First-principles data

Formula & System & Functional & Remark & Size of the quadrupole coupling C_Q of ²H (mean over 30 sites) [MHz] & Size of the quadrupole coupling C_Q of ²H (lowest of 30 sites) [MHz] & Size of the quadrupole coupling C_Q of ²H (highest of 30 sites) [MHz] & Scatter (1σ) of the size of the quadrupole coupling C_Q of ²H (over 30 sites) [MHz] & Size of the quadrupole coupling C_Q of ²H (mean over the 6 sites where it's bonded to 1 Ga and 1 Zn) [MHz] & Size of the quadrupole coupling C_Q of ²H (mean over the 5 sites where it's bonded to 2 In) [MHz] \\
\hline
am-InGaZnO4 & H on metal at an O vacancy holding two H (charge 0) & LAK on r2SCAN geometries & such values missed their lab check, which had only other elements; a learned potential made the glass; some sites aren't minima in HSE06; some sites include a lasting rearrangement of the glass & 0.065 & 0.032 & 0.105 & 0.020 & 0.079 & 0.054 \\